Computed values

r2SCAN predicts that MgPd₃Sb (space group P2/m) has a colour CIELAB (L*) of 80, a colour CIELAB (a*) of 0.00, a colour CIELAB (b*) of 3 and a colour CIELAB (C*) of 3.